DFT results

At the HISS level, interstitial-type O defect near the boundary of non-crystalline Hf0.5Zr0.5O2 on non-crystalline SiO2 (on the a-Hf0.5Zr0.5O2 side, 5.8 Å from interface 2, bonds: 2 O at charge +2, 1 Hf and 2 Zr at charge -2) (remark: one site in one model; shallow levels aren't counted; the defect moves or rebonds away from this site; its depth differs with its charge) shows a stable charge state at the a-Hf0.5Zr0.5O2 VBM of 2 e and a q(EF = E_CBM), a-Hf0.5Zr0.5O2 of -2 e.